{"compound": "Ca2Sc3S6", "space_group": "C2/m, no. 12", "method": "r2SCAN", "bulk elastic modulus [GPa]": 67}
{"compound": "CaLiP", "space_group": "P6_3/mmc, no. 194", "method": "PBEsol", "crystal density [g/cm^3]": 2.306, "average nearest-neighbor distance ⟨dNN⟩ [Å]": 2.640, "unit-cell parameter a [Å]": 4.225, "c lattice constant [Å]": 7.266, "average of the 12 shortest interatomic distances from the Ca site [Å]": 3.041}